## Ge4Zr3 (Cmcm), biaxial ε_∥ = +1%, (100) plane
PET-MAD-S 1.6 (machine-learned potential) results
E_strained − E_unstrained: 2.308 meV atom⁻¹
average in-plane stress (tensile positive): 1.968 GPa

## Bi2Te3 (P-3m1), (0001)-plane biaxial strain: +2%, cell clamped out of plane
GFN1-xTB (tight binding) results
E_strained − E_unstrained: 6.512 meV atom⁻¹
average in-plane stress (tensile positive): 1.739 GPa

## AgBaGaMg (R3m), under uniaxial strain of +3.6% in the [0001] direction, other dimensions fixed
PET-OMAD-S (machine-learned potential) results
E_strained − E_unstrained: 4.567 meV atom⁻¹
applied uniaxial stress (σ > 0 for tension): 1.459 GPa

## Fe15Pt (Pm-3m), uniaxial strain ∥ [001]: +0.5%
MACE-MPA-0 (machine-learned potential) results
E_strained − E_unstrained: 0.130 meV atom⁻¹
applied uniaxial stress (σ > 0 for tension): 0.669 GPa

## Al2BaO6Zr (P21/c), (001)-plane biaxial strain: +2.4%, cell clamped out of plane
MACE-MPA-0 (machine-learned potential) results
E_strained − E_unstrained: 12.65 meV atom⁻¹
average in-plane stress (tensile positive): 5.681 GPa

## ilmenite CdO3Sn (R-3), uniaxial strain ∥ [11-20]: +2%
r2SCAN results
E_strained − E_unstrained: 2.916 meV atom⁻¹
applied uniaxial stress (σ > 0 for tension): 3.647 GPa

## CoNb4NiW2 (R-3m), biaxial ε_∥ = -1%, (0001) plane
MACE-MPA-0 (machine-learned potential) results
E_strained − E_unstrained: 2.957 meV atom⁻¹
average in-plane stress (tensile positive): -3.007 GPa

## B3ReU (P63/mmc), biaxial ε_∥ = +3.6%, (0001) plane
SevenNet-l3i5 (machine-learned potential) results
E_strained − E_unstrained: 48.88 meV atom⁻¹
average in-plane stress (tensile positive): 18.64 GPa

## Mo3ReSn4W4 (Amm2), biaxial ε_∥ = -1.5%, (100) plane
PET-MAD-S 1.6 (machine-learned potential) results
E_strained − E_unstrained: 6.871 meV atom⁻¹
average in-plane stress (tensile positive): -4.030 GPa

## C8H7SbTe2 (P21), -1.5% biaxial strain in the (001) plane, other dimensions held
r2SCAN+D3(BJ) results
E_strained − E_unstrained: 1.070 meV atom⁻¹
average in-plane stress (tensile positive): -0.826 GPa

## Ge3Si6Sn (Imm2), sheared by +1.5% between the [001] and [010] axes
MACE-MPA-0 (machine-learned potential) results
E_strained − E_unstrained: 0.606 meV atom⁻¹
shear stress: 0.578 GPa

## Pt (Fm-3m), -2.4% uniaxial strain along [001]
PET-MAD-S 1.6 (machine-learned potential) results
E_strained − E_unstrained: 1.144 meV atom⁻¹
applied uniaxial stress (σ > 0 for tension): -0.972 GPa